First-principles data

| Formula | Space group | System | Theory | Remark | Result |
|---|---|---|---|---|---|
| ZrNbRuC | P-6m2 | (11-20) surface, 4.7 Å film | PBEsol | - | electronic density of states near the Fermi level (within about 0.2 eV) 0.805 states/eV per atom |
| LaO4Sb(001) slab | I41/a | d_slab = 8.7 Å | optB88-vdW | doubtful: it includes the strain energy of another functional's geometry | surface energy per unit area 1.05 J m⁻² |